Calculations on the band of the bend of OH bonded to Hf and Zr (mixed with the Hf-O stretch of OH bonded to Hf and Zr; the lower in wavenumber of 2 such; one mode per cell) at the reacting site after the step Hf-O-H* + ZrCl4 → Hf-O-ZrCl3* + HCl (earlier: HfCl4 binds at O-H and loses Cl as HCl, then H2O replaces the grafted group's Cl with OH, releasing HCl (three times)) on α-cristobalite SiO2(101) with 4.9 single silanols per nm² (1.6 nm² cell) with DFT-PBEsol (remark: not checked against measurements; the product may have lower forms; rough, from few k-points) yield an I_IR per cell (in-plane, x + y) of 54 km/mol.